1. rhombohedral AlB<sub>3</sub>P<sub>4</sub> [R3m], P-site Sb (site 3 of 4), 1 of 16 replaced: MACE-MPA-0 (machine-learned potential) substitutional energy 1.77 eV
2. ErCo2Si2 [I4/mmm], (100) surface plane, 7.6 Å film: DFT-PBEsol mean nearest-neighbor separation 2.361 Å, slab thickness between the outermost nuclei 5.916 Å, closest atom–atom distance 2.198 Å
3. (100) tetragonal AgInGeO<sub>4</sub> surface [I-4], 13.5 Å thick film: SOGGA (remark: doubtful: it includes the strain energy of another functional's geometry) surface formation energy 0.71 J m⁻²
4. BaSrAg2P2 [P-3m1], neutral Sr vacancy, 24-atom cell: DFT-r2SCAN average displacement of first-nearest-neighbor atoms away from the defect site -0.046 Å, maximum change in position of a host atom 0.158 Å
5. Cu2GeSe3 [P31m], Si substituting for Ge, 1 in 6: HISS N(E) within ~0.4 eV of E<sub>F</sub> 0.092 states/eV per atom
6. tetragonal calcium iridium oxide Ca<sub>2</sub>Ir<sub>2</sub>O<sub>7</sub> [I4<sub>1</sub>/amd], O-site S (next to 2 Ir), 1 of 28 replaced: r2SCAN+D3(BJ)-ATM N(E) within ~0.4 eV of E<sub>F</sub> 0.643 states/eV per atom
7. monoclinic hafnium niobium aluminum carbide Hf<sub>4</sub>Nb<sub>2</sub>Al<sub>3</sub>C<sub>3</sub> [C2/c], neutral interstitial H atom, calculated in a cell of 24 atoms: optB88-vdW N(E) within ~0.4 eV of E<sub>F</sub> 0.314 states/eV per atom
8. orthorhombic Hf<sub>2</sub>SnGeO<sub>8</sub> [Cmm2], Sn-site Ti, 1 of 4 replaced: DFT-r2SCAN a 6.643 Å, b-axis length 6.652 Å, lattice parameter c 6.249 Å, average distance from the dopant site to its 6 nearest neighbors 1.984 Å, relative change in volume per atom -0.912 %
9. (001) monoclinic GeSi<sub>5</sub> surface [P2/c], H-terminated 12.3 Å slab: DFT-HSE06 theoretical direct gap E<sub>g</sub>,dir 1.762 eV
10. (001) orthorhombic intermetallic Zr<sub>2</sub>Zn<sub>3</sub> surface [Cmcm], 6.3 Å thick film: DFT-HSE06 theoretical E<sub>g</sub> 0.00 eV
11. (11-20) rhombohedral Sc<sub>2</sub>SbS surface [R3m], 9.3 Å thick film: mBEEF work function φ 3.99 eV
12. InBi2Te4 [R-3m], neutral Bi interstitial, 28-atom cell, from the pure elements: SCAN (remark: doubtful: it includes the strain energy of another functional's geometry) defect formation enthalpy ΔH<sub>f</sub> 1.39 eV
13. GaAl3PSb3 [R3m], (11-20) surface, 4.2 Å film: DFT (LDA) (remark: doubtful: it includes the strain energy of another functional's geometry) surface formation energy 0.56 J m⁻²
14. rhombohedral intermetallic Ti<sub>3</sub>Al<sub>2</sub> [R-3m], neutral interstitial C atom, calculated in a cell of 35 atoms: DFT-PBEsol N(E) within ~0.4 eV of E<sub>F</sub> 0.905 states/eV per atom, spin polarisation near the Fermi level -0.41 %, total spin moment per cell 5.492 μ_B, highest spin moment of any atom 0.522 μ_B
15. (010) orthorhombic Cu<sub>2</sub>SiSeTe<sub>2</sub> surface [Cmc2<sub>1</sub>], 3.5 Å thick film: DFT-HSE06 IP 5.48 eV
16. (110) tetragonal silver tin selenide AgSn<sub>4</sub>Se<sub>5</sub> surface [I4/m], 13.0 Å thick film: PBEsol+D3 work function φ 4.47 eV
17. (100) tetragonal intermetallic Ti<sub>2</sub>Nb<sub>5</sub>Mo surface [I4/mmm], 4.6 Å thick film: r2SCAN+D3(BJ)-ATM surface formation energy 2.41 J m⁻²
18. (0001) trigonal intermetallic Ir<sub>2</sub>In<sub>3</sub> surface [P-3m1], 22.0 Å thick film: HISS (remark: doubtful: it includes the strain energy of another functional's geometry) surface formation energy 1.23 J m⁻²
19. rhombohedral zirconium niobium sulfide Zr<sub>3</sub>NbS<sub>8</sub> [R-3m], neutral interstitial S, 24-atom supercell, referenced to the pure elements: rVV10 defect formation enthalpy ΔH<sub>f</sub> 0.92 eV
20. (110) cubic intermetallic LaYAgCu surface [F-43m], 10.2 Å thick film: DFT-HSE06 N(E) within ~0.2 eV of E<sub>F</sub> 0.772 states/eV per atom
21. (110) tetragonal intermetallic Sc<sub>5</sub>ZrRh<sub>4</sub> surface [P4/mmm], 6.8 Å thick film: DFT-PBEsol surface formation energy 1.68 J m⁻²
22. monoclinic Sc<sub>6</sub>SbSe<sub>5</sub> [C2/m]: PET-OMat-S (machine-learned potential) G<sub>VRH</sub> 36.14 GPa, Young's modulus (Voigt–Reuss–Hill average) 93.65 GPa, polycrystalline Poisson's ratio ν (Hill average) 0.295, longitudinal sound speed in the polycrystalline material 4.949 km/s, polycrystalline shear wave velocity 2.667 km/s, elastic-constant Debye temperature T<sub>D</sub> 319.2 K
23. (010) orthorhombic titanium ruthenium silicide TiRuSi surface [Pnma], 3.9 Å thick film: DFT-HSE06 work function φ 4.41 eV
24. galena (PbS) [Fm-3m]: GW (G0W0@r2SCAN) theoretical widest band gap in the vicinity of the Fermi level 0.797 eV, theoretical HOMO-LUMO energy gap ΔE<sub>HL</sub> 0.797 eV [measured: band gap = 0.42 eV (300 K)]